According to r2SCAN ΔSCF on r2SCAN+rVV10 geometries, a Br atom (in Br2HHfO; bonded to Hf, and to Hf of the surface) of the adsorbed product of the step O-HfBr3* + H2O → O-HfBr2(OH)* + HBr (earlier: HfBr4 binds at O-H and loses Br as HBr) on surface-hydroxylated m-HfO2(-111) (2.3 OH_t and 2.3 OH_br per nm²) (areal coverage of 0.76 per square nanometer) (remark: not checked against measurements; the product may have lower forms) has a Br 3d5/2 binding energy shift relative to Br bonded to Hf in gas-phase HfBr4 of -2.28 eV, a Br 3d5/2 CLS in the initial-state approximation, relative to Br bonded to Hf in isolated HfBr4 molecules of -1.21 eV and an electronic relaxation part of the bromine 3d5/2 XPS shift, referenced to Br attached to Hf in HfBr4 vapour of -1.07 eV. At the LC-ωPBE-D3(BJ)/SMD//B3LYP-D4 level, the breaking of the Ti-O bond by aqueous F⁻ in titanium silicate modeled as the cluster Ti(OSiH3)2(OH)-OSiH3 (3 extra explicit H2O, [etchant] = 1 M, incoming ligand coordinates to the metal first) (remark: this method missed its lab check; includes the metal's uptake of water; the metal may hold too few waters; forms with a further bridge, which can be much lower, were left out) shows a free energy of the pre-reaction complex with respect to the isolated reactants at 25 °C of 27.4 kJ/mol, a relative Gibbs energy of TS1 (Ti-F formation, 25 °C, separated reactants taken as zero) of 28.3 kJ/mol, a G_rel of the 1st intermediate (intact bond, new metal-bound group other than H2O, T = 25 °C, referenced to separated reactants) of 0.2 kJ/mol, a ΔG of TS2 vs. separated reactants (H transfer, 25 °C) of 32.3 kJ/mol, a Gibbs free energy change at 25 °C from the separated reactants to the second intermediate, with the bond intact and a new non-water ligand on the metal center of 18.8 kJ/mol and a ΔG of the product complex vs. separated reactants (25 °C) of 15.2 kJ/mol. According to r2SCAN+rVV10, a shorted capacitor of polar (Pca21) HfO2 (001) between Mo(110) electrodes (10 cation planes thick, bcc Mo strained to fit the film, abrupt single-domain model, polarization counted from cubic fluorite, planes counted from the interface that the polarization points away from) (remark: not checked against measurements) has a DOS at the Fermi level in cation layer 7 of 4.6e-05 per eV per cation, a DOS at the Fermi level in cation layer 8 of 0.00068 per eV per cation, a DOS at the Fermi level in cation layer 9 of 0.0079 per eV per cation and a DOS at the Fermi level in cation layer 10 of 0.19 per eV per cation. At the HSE06 ΔSCF on r2SCAN+rVV10 geometries level, a Cl atom (bonded to Ge of the surface) of reacted Si2Cl6 (split into Cl5Si2 (on Ge) and Cl (on Ge)) on p(2×2) asymmetric-dimer reconstruction of clean Ge(100) (areal coverage of 0.78 per square nanometer) (remark: its lab check passed, but had no case like this; other products may be lower) shows a Cl 2p3/2 core ionization energy (relative to the vacuum level of the surface with no adsorbate, calibrated using one experimental peak) of 203.06 eV. According to r2SCAN on HSE06 geometries, a pair made of a phosphorus substitutional on silicon and a vanadium substitutional on silicon in 4H-CSi [P6_3mc, #186] (4H polytype, charge +1, spin 1/2, on the quasi-cubic site of Si and the quasi-cubic site of Si, about C1 symmetry, nucleus: Si with 4 C at 1.88 to 1.90 Å, 3.13 Å from the atom with the most spin, mean of 2 alike) has a N↑ − N↓ in the atom's Voronoi cell of 0.007 electrons. At the r2SCAN level, P substituting for Ti at the coincidence interface of C54 TiSi2(001) with N-terminated TiN(111) (1 solute per 1.38 nm², 7:19 surface-cell coincidence, twist 4.2°, TiN strain -3.1% and -3.6%, axes set so that a < b < c) (remark: this method missed its lab check; an idealized interface, with no sites tried inside the TiN; the fracture surfaces are metastable; the conductor would break within itself first) shows a Δ(2γ_int) per solute atom in the Rice-Wang model, solute on the TiSi2 fracture surface (negative = embrittling) of -4.38 eV and a change in work of separation per unit area, solute on the TiSi2 fracture surface of -0.51 J/m^2. At the harmonic transition-state theory on r2SCAN+rVV10//rev-vdW-DF2 level, Rh(CH2CHCH2)(CO)2* → Rh(CO)2* + CH2CHCH2* on the (110) face of RhAl, Al/Rh-terminated, with 4.0 C2H5 nm⁻² preadsorbed (surface cell area 1.01 nm²) (remark: the same calculation in rev-vdW-DF2 missed its lab check on clean surfaces' barriers; the layer rearranges into a higher form than its reference, and a lower one may exist; DFT didn't follow the whole path; may be too fast, as any rise to the separated fragments isn't counted) shows a log10 k_f(200 °C) in s⁻¹ of -0.8, a log10 k_f(300 °C) in s⁻¹ of 1.7 and a log10 k_f(400 °C) in s⁻¹ of 3.5. According to LAK on r2SCAN geometries, an O atom (bonded to 3 In and 1 Zn; 3.29 Å from the defect) at interstitial H (charge -1; as a hydroxyl; nearest metals Zn at 2.4 Å, In at 2.5 Å, Zn at 2.7 Å, In at 2.9 Å and In at 3.0 Å) in amorphous InGaZnO_x (In/Ga/Zn molar ratio 2/1/2) (remark: such values missed their lab check; a learned potential made the glass; it may ionize in a larger cell; metals trap two of the electrons, and in HSE06 such forms are almost never as stable as charge +1) has a ¹⁷O quadrupole coupling C_Q (eQV_zz/h) of 2.11 MHz. According to CCSD(T)//ωB97X-D3(BJ), gaseous Mg(NHMe)(NEtMe) (name: (ethylmethylamido)(methylamido)magnesium) (remark: not checked against measurements) has a vertical ionization energy of 7.46 eV, an adiabatic ionization potential of 7.19 eV, an EA (adiabatic) of 0.33 eV and a vertical detachment energy (VDE) of the anion of 0.95 eV. According to r2SCAN, an O atom (bonded to 3 Ga; 3.66 Å from the defect) at interstitial H (charge -1; as a hydroxyl; nearest metals Ga at 2.3 Å, Zn at 2.5 Å, Ga at 2.7 Å, Zn at 2.8 Å and Ga at 2.9 Å) in amorphous Ga-Zn oxide (Ga:Zn = 2:1) (remark: not checked against measurements; a learned potential made the glass; metals trap two of the electrons; without the cell's charged background, about 0.2 eV higher per unit of positive charge; with the core hole its sign may differ) has an initial-state ΔBE(O 1s) vs. the O mean in the defect-free film of -0.71 eV and an initial-state contribution to the O 1s binding energy shift, referenced to the same atom with no defect present of -0.20 eV. At the HSE06 on r2SCAN geometries level, an O atom (neighbours Ga at 1.84 Å (which has 4 O), Ga at 1.84 Å (3 O), Zn at 1.89 Å (4 O); 2.61 Å from the defect) at an O vacancy holding one H (charge -1; as H on metal; the missing O was bonded to 3 Ga; nearest metals Ga at 1.8 Å, Ga at 1.8 Å, Ga at 1.9 Å, Zn at 3.6 Å and Ga at 3.6 Å) in amorphous Ga-Zn oxide (Ga:Zn = 5:1) (remark: such values missed their lab check; a learned potential made the glass; metals trap two of the electrons) shows a ¹⁷O quadrupole coupling C_Q (eQV_zz/h) of 4.59 MHz and an electric field gradient asymmetry parameter of 0.58. At the r2SCAN+rVV10 level, the reaction Si-H* + Si2Cl6 → Si-Si(SiCl3)Cl2* + HCl (ligand exchange on a hydrogen-ended surface; SiCl3 = trichlorosilyl) on (110) face of silicon with one hydrogen atom chemisorbed on every outermost atom (1.25 nm² supercell) (remark: not checked against measurements) shows an E_act (adsorbed reactants → TS) of 2.55 eV, an energy of the transition state with respect to the infinitely separated reactants of 2.16 eV, a reverse barrier height measured from the adsorbed product state of 1.61 eV and an effective activation barrier E_eff (maximum height of any state above any preceding state, desorption included) of 2.55 eV. At the rev-vdW-DF2 level, a bilayer of H-WSTe (S-W-Te from the bottom) in AbA AbA stacking (anion positions in capital letters, lowest atomic plane first) (remark: not checked against measurements; rough, as the gap is nearly or fully closed) shows an out-of-plane potential difference (top minus bottom, in vacuum) of 2627.3 mV. According to HSE06, an H interstitial near where pseudomorphic Al0.5Ga0.5N meets the (0001) face of GaN (depth 5.1 Å in GaN from interface 2 (N-polar (000-1) GaN/Al0.5Ga0.5N), q = +1: bonded to 1 N, q = -1: bonded to 3 Ga) (remark: one site in one model; its depth differs with its charge; this method missed its lab check; includes rebonding) has an offset ΔQ of the potential energy minima in the configuration coordinate diagram, +1/-1 of 7.6 amu^½ Å. At the HSE06 + transition-state theory with a kT/h prefactor level, a Si dangling bond (backed by three C) near the interface of nitrided SiO2 on the polar faces of 4H-SiC (0.7 Å into the 4H-SiC from interface 1, the Si face, (0001), of 4H-SiC against nitrided SiO2, total charge 0, reaction: Si• + NH3 → Si-NH2 + H) (remark: one path at one site in one model; the bonds that change differ from those named; not checked against measurements) shows a zero-point-corrected log10 of the reverse reaction rate in s⁻¹ at 125 °C of 8.9 and a zero-point-corrected log10 of the reverse reaction rate in s⁻¹ at 400 °C of 10.8. At the ωB97M-V/C-PCM//B3LYP-D4 level, Si(SiH3)3-H + HF (Si-H cleavage in water, Si cluster model) (1 M etchant, 4 more waters treated explicitly, associative channel) (remark: this method missed its lab check; the change with temperature is unreliable) shows a log10 of the pseudo-first-order Eyring rate constant per bond in s⁻¹ at 80 °C and 1 mol/L etchant of -3.9. According to rev-vdW-DF2, the band of the O-H stretch of hydrogen-bonded OH bonded to Si (the 3rd highest in wavenumber of 4 such; one mode per cell) at the reacting site before the step Si-O-H* + HfCl4 → Si-O-HfCl3* + HCl (earlier: SiCl4 binds at O-H and loses Cl as HCl, then H2O replaces the grafted group's Cl with OH, releasing HCl (three times)) on (101) surface of α-cristobalite SiO2 with 4.9 Q³ silanols/nm² (cell area 1.6 nm²) (remark: such values missed their lab check in r2SCAN+rVV10) has a ν̃_harm of 3339 cm^-1. At the r2SCAN level, a Ga atom (bonded to 4 O; 3.75 Å from the defect) at an O vacancy holding one H (charge -1; as H on metal; the missing O was bonded to 2 Ga and 2 Zn; nearest metals Ga at 1.1 Å, Ga at 1.7 Å, Zn at 2.3 Å, Zn at 2.4 Å and Zn at 3.5 Å) in amorphous Ga-Zn oxide (Ga:Zn = 1:1) (remark: not checked against measurements; a learned potential made the glass; metals trap two of the electrons; without the cell's charged background, about 0.2 eV higher per unit of positive charge; with the core hole its sign may differ) shows an initial-state ΔBE(Ga 1s) vs. the Ga mean in the defect-free film of 0.32 eV and an initial-state contribution to the Ga 1s binding energy shift, referenced to the same atom with no defect present of -0.08 eV. At the G0W0@ωB97X-D3(BJ)//ωB97X-D3(BJ) level, gaseous HfCp(OMe)2 (name: (cyclopentadienyl)dimethoxohafnium) (remark: not checked against measurements) shows an ionization energy of occupied level 7, counted from the highest, degenerate levels grouped of 13.2 eV, an ionization energy of occupied level 8, counted from the highest, degenerate levels grouped of 13.4 eV, an ionization energy of occupied level 9, counted from the highest, degenerate levels grouped of 13.8 eV, an ionization energy of occupied level 10, counted from the highest, degenerate levels grouped of 15.0 eV, an ionization energy of occupied level 11, counted from the highest, degenerate levels grouped of 15.1 eV and an ionization energy of occupied level 12, counted from the highest, degenerate levels grouped of 15.3 eV. At the PBEsol on r2SCAN geometries level, vacancy-mediated tin diffusion in CZr [Fm-3m, #225] (on the Zr sublattice, in a pair with one Zr vacancy) (remark: the same calculation in r2SCAN missed its lab check; a lower path may be missing) shows a diffusion activation energy at constant vacancy concentration of 3.14 eV. At the r2SCAN level, Sn [I4_1/amd, #141] (β-Sn structure, uniaxial tension along [110], other stress components relaxed) shows an interatomic distance for the most elongated Sn–Sn neighbor pair under 0% tensile strain of 3.050 Å, an interatomic distance for the most elongated Sn–Sn neighbor pair under 1% tensile strain of 3.060 Å, an interatomic distance for the most elongated Sn–Sn neighbor pair under 2.5% tensile strain of 3.075 Å, an interatomic distance for the most elongated Sn–Sn neighbor pair under 5% tensile strain of 3.101 Å, an interatomic distance for the most elongated Sn–Sn neighbor pair under 7.5% tensile strain of 3.126 Å and an interatomic distance for the most elongated Sn–Sn neighbor pair under 10% tensile strain of 3.151 Å. At the RPBE level, an isolated Sb adatom on Co(0001) (unreacted on the surface) (remark: the same calculation in r2SCAN+rVV10 missed its lab check) shows an E_b = E_slab + E_atom − E_slab+atom of 3.26 eV. At the ωB97M-V//ωB97X-D3(BJ) level, the gas-phase dissociation MgCp2(OH2)⁺ → MgCp(OH2)⁺ + Cp (remark: not checked against measurements) shows a ΔE_diss(0 K) of 1.07 eV. At the PBEsol ΔSCF on r2SCAN geometries level, a cadmium–tellurium divacancy (VCd–VTe) in cubic CdTe (charge +2, atom: Te with 1 Te at 2.81 Å and 2 Cd at 2.86 to 2.91 Å, 2.2 Å from the defect) (remark: such values missed their lab check, which had only other elements; less sure, as charge may have moved towards the hole) shows a Te 3d core-level shift relative to the perfect crystal of 0.76 eV. According to ωB97M-V/SMD//B3LYP-D4, Si-O bond breaking by H2O, with assistance from H3PO4, in the water-solvated Si(OH)3-OSiH3 cluster model of SiO2 (1 M etchant, 3 more waters treated explicitly, associative channel) (remark: this method missed its lab check; the change with temperature is unreliable) has a log10 of the pseudo-first-order Eyring rate constant per bond in s⁻¹ at 80 °C and 1 mol/L etchant of -1.2 and a log10 of the pseudo-first-order Eyring rate constant per bond in s⁻¹ at 160 °C and 1 mol/L etchant of -0.7. At the HSE06 ΔSCF level, a Si atom (bonded to 5 O at 1.65 to 1.83 Å; 2.3 Å from the defect's centre; 1.1 Å into the amorphous SiO2 from the interface) at interstitial H (charge +1; 1.5 Å into the amorphous SiO2 from the interface) in a stack of monoclinic HfO2(001) on amorphous SiO2 (remark: atoms' shifts narrowly missed their lab check; one small model of the interface; the frozen core made Si's shifts 12% too large in test molecules) shows a Si 2p core-level shift with respect to the mean binding energy in the interior of a-SiO2 without the defect of 0.19 eV. At the r2SCAN level, Al on Sc's site next to a vacancy of Sc in cubic Sc2O3 [Ia-3] (charge 0, C1 symmetry, local vibrational mode: the highest of 2 found about its light atoms, mainly a stretch of O-O) (remark: its lab check passed, but had no case like this) shows a ν_harm of 1151 cm^-1, a harmonic vibrational frequency with ¹⁸O substituted for ¹⁶O at the defect O atom of 1118 cm^-1 and a harmonic LVM frequency (¹⁸O instead of ¹⁶O on one atom 1.33 Å away from the defect oxygen) of 1119 cm^-1. According to r2SCAN with a full core hole, an O atom (neighbours Ga at 1.82 Å (which has 4 O), Zn at 2.08 Å (4 O), Zn at 2.09 Å (4 O), In at 2.26 Å (4 O); 2.1 Å from the defect) at an O vacancy (charge 0; the missing O was bonded to 1 In and 2 Ga; nearest metals In at 1.6 Å, Ga at 1.7 Å, Ga at 2.2 Å, Zn at 3.4 Å and Zn at 3.5 Å) in amorphous InGaZnO_x (In/Ga/Zn molar ratio 2/1/1) (remark: such values missed their lab check; a learned potential made the glass) has an O K-edge onset energy relative to that of the same atom in the defect-free cell of -0.42 eV and an O K-edge XAS centroid shift vs. the same atom in the defect-free structure of -0.05 eV. At the r2SCAN on HSE06 geometries level, a cadmium substitutional on gallium (CdGa) in β-Ga2O3 [C2/m, #12] (charge +1, spin 1, on the Ga site with 6 O at a mean 2.00 Å, about Cs symmetry, nucleus: O with 2 Ga at 1.83 Å and 1 Cd at 2.06 Å, 3.14 Å from the atom with the most spin) (remark: in a test radical the isotropic part was over 25% off the all-electron value) shows an isotropic ¹⁷O hyperfine constant A_iso of -24.4 MHz and a ¹⁷O dipolar hyperfine coupling T (A∥ = a_iso + 2T) of -13.0 MHz. According to transition-state theory on r2SCAN+rVV10, one N2 molecule on suspended monolayer h-BN containing a four-atom pore of one N and its three neighbours, edged by 6 atoms each terminated with one H (remark: not checked against measurements; rough, by a factor of ten or more; no tunnelling) has a decadic logarithm of the sheet penetration rate (s⁻¹ per opening, from free gas at 1 bar, 25 °C) of -18.5, a log₁₀ of the preexponential factor A in s⁻¹ for crossing the membrane, per opening, from gas at 25 °C and 1 bar of 4.1, a decadic logarithm of the sheet penetration rate (s⁻¹ per opening, from free gas at 1 bar, 400 °C) of -5.3 and a log₁₀ of the preexponential factor A in s⁻¹ for crossing the membrane, per opening, from gas at 400 °C and 1 bar of 4.7. According to HSE06, a regular Si-Si bond with added H and OH near the interface of SiO2 on Si(001) (model 3) (at a depth of 1.6 Å in the Si from interface 1) (remark: one site in one model; its depth differs with its charge) has a net spin moment, q = +2 of 0.00 μB. According to ωB97M-V//ωB97X-D3(BJ), the gas-phase proton-transfer reaction SiBr(OH)3 + H2O → Si(OH)4 + HBr (remark: this method missed its lab check on activation energies) has a ΔH‡ (298 K, singlet path, vs. separated reactants) of 41.5 kJ/mol.